Q: What does r2SCAN with semicore states give for an O atom (bonded to 4 Zn at 1.88 to 2.06 Å) in low-density a-InGaZnO4 (ρ = 4.75 g/cm³) (sample 1, generated by quenching, no defect introduced) (remark: such values missed their lab check; a learned potential made the glass)?
A: The NQCC C_Q for ¹⁷O is -2.22 MHz.